At the scalar-relativistic LDA level, an isolated F⁰–Sb⁰ atom pair (zero of energy at infinitely separated atoms, lowest electronic state obtained) (remark: not checked against measurements) shows a potential energy of interaction with the atoms 0.2 Å apart of 8414.2 eV, a potential energy of interaction with the atoms 0.25 Å apart of 5176.1 eV, a potential energy of interaction with the atoms 0.3 Å apart of 3402.0 eV, a potential energy of interaction with the atoms 0.35 Å apart of 2366.8 eV, a potential energy of interaction with the atoms 0.4 Å apart of 1703.1 eV and a potential energy of interaction with the atoms 0.45 Å apart of 1237.8 eV.
According to ωB97M-V/SMD//B3LYP-D4, aqueous-phase Ge–H bond cleavage by H2O in a Ge(GeH3)2(OH)–H cluster representing germanium (direct mechanism in pure water, no adduct, 3 extra explicit H2O) (remark: this method missed its lab check; ωB97M-V's barriers for Ge and SiGe are far above those from measured etch rates) has a gas-phase electronic contribution to the activation free energy at 25 °C of 163.9 kJ mol⁻¹, a ΔΔG‡_solv (continuum model, 25 °C) of -38.8 kJ mol⁻¹, a ΔZPE‡ at 25 °C of -9.8 kJ mol⁻¹, a thermal enthalpy contribution to the Gibbs free energy of activation at 25 °C of -0.9 kJ mol⁻¹ and a −TΔ‡S (25 °C) of 46.5 kJ mol⁻¹.
At the r2SCAN+rVV10 level, the reaction SiH4(g) → SiH3* + H* (dissociative adsorption; SiH3 goes to the Ge rest atom and H to the Ge adatom) at an adatom and the nearest rest atom (bare Ge and bare Ge) on clean Ge(111)-2×2 with adatoms (1.66 nm² cell) (remark: this method missed its lab check on barriers) shows a forward reaction barrier from the adsorbed state of 0.79 eV, a transition-state energy relative to the separated reactants of 0.54 eV, a backward reaction barrier of 1.44 eV and a maximum uphill energy along the reaction pathway, from any state to any later one of 0.79 eV.
According to HISS, a substitutional Pb impurity at the Hf site (PbHf) in monoclinic HfO2 (overall spin moment 0 μB when the defect charge is 0, 1 μB when it is -1) (remark: one charge is never the lowest (negative U); the host also self-traps holes; such values missed their lab check) has a vertical emission energy for radiative hole capture at charge state -1 of 2.73 eV and a vertical excitation energy from the VBM to the defect level, initial charge state 0 of 5.36 eV.
According to CCSD(T)//ωB97X-D3(BJ), the gas-phase dissociation Mo(O)MeCl → MoOCl + CH3 (remark: not checked against measurements; some of this molecule's thresholds have a large triples correction) has a bond strength (BDE, 0 K) of 2.76 eV.
At the DD-PBE0 level, interstitial oxygen in amorphous indium gallium zinc oxide (In:Ga:Zn = 4:2:3) (site mean) (remark: a learned potential made the glass; not checked against measurements, and a related check on crystals missed) shows a (0/2−) thermodynamic transition level below the conduction band edge of 1.12 eV and a (0/2−) thermodynamic transition level above the valence band edge of 1.96 eV.
According to LAK on r2SCAN geometries, an In atom (bonded to 6 O; 3.46 Å from the defect) at an O vacancy holding one H (charge +1; as H on metal; the missing O was bonded to 3 In; nearest metals In at 1.8 Å, In at 2.1 Å, In at 3.5 Å, In at 3.6 Å and In at 3.6 Å) in amorphous In-Zn oxide (In:Zn = 2:1) (remark: such values missed their lab check, which had only other elements; a learned potential made the glass; includes a lasting rearrangement of the glass) has a ¹¹⁵In quadrupole coupling C_Q (eQV_zz/h) of -251 MHz.
At the r2SCAN ΔSCF level, the nearest metal to an H on metal at an O vacancy holding one H (charge +1) in reduced-density amorphous InGaZnO4 (ρ = 5.24 g cm⁻³) (remark: not checked against measurements; a learned potential made the glass; some sites aren't minima in HSE06; some sites include a lasting rearrangement of the glass) shows an intersite spread in the chemical shift of the Ga 2p photoelectron binding energy (1σ, restricted to the 13 sites where that atom is Ga) of 0.24 eV and an intersite spread in the chemical shift of the Zn 2p photoelectron binding energy (1σ, restricted to the 7 sites where that atom is Zn) of 0.28 eV.